DFT results

## ordered InSb<sub>0.5</sub>As<sub>0.5</sub> (space group #115)
PBE+D3(BJ) results
energy of mixing from InAs and InSb in the F-43m structure: 20.66 meV/atom